DFT results

An ordered monolayer of the alcohol C4H10O (R-OH → RO* + H*, R = butyl, H* on a surface anion) on bare (1̄11)-oriented monoclinic HfO₂ surface (coverage 2.29 molecules nm⁻², 1 per surface cell) was studied in r2SCAN+rVV10 on rev-vdW-DF2 geometries (remark: not checked against measurements), where its average reaction energy per adsorbate (uncoated surface and gas as reference, negative = favourable) equals -2.07 eV.